According to PBEsol, NiIn2O4 (space group Fd-3m) (spins ferromagnetic) has a volume per atom of 12.6 Å3/atom. According to HSE06, trigonal ZnCdSr2O2Se2 (space group P3m1, No. 156) (on the lattice of Sr2CdZnO2S2) has a Debye temperature derived from elastic moduli of 284.5 K.